compound & system & functional & remark & mean bond length ⟨r⟩ of the stretching bonds [Å] & Cartesian IFC between the bonded atoms in the bond direction [eV/Å²] & weight of the assigned motion in the band [%] \\
\hline
low-cristobalite SiO₂(101) (single-silanol coverage: 4.9 nm⁻²) & band of the Mo-N stretch of N bonded to C and Mo (mixed with the rock of CH3 bonded to C; C-N stretch of N bonded to C and Mo; one mode per cell) at the reacting site after the step O-H* + Mo(NtBu)2(NMe2)2 → O-Mo(NtBu)2(NMe2)* + HNMe2, lateral cell size 1.6 nm² & r2SCAN+rVV10 & the product may have lower forms & 1.775 & 33.9 & 46 \\
Si(100)-(2×1), with one H on each dimer atom & band of the N-C stretch of CH2 bonded to C and N (mixed with the rock of CH3 bonded to C; C-C stretch of CH3 bonded to C; the lower in wavenumber of 2 such; one mode per cell) at the reacting site after the step Si-H* + Hf(NEtMe)4 → Si-Hf(NEtMe)3* + HNEtMe, 1.2 nm² cell & r2SCAN+rVV10 & the product may have lower forms & 1.456 & 18.4 & 24 \\